{"compound": "MgSO4", "space_group": "I-4, #82", "system": "+0.5% axial strain in the [001] direction", "method": "HSE06", "mean transverse strain [%]": -0.227}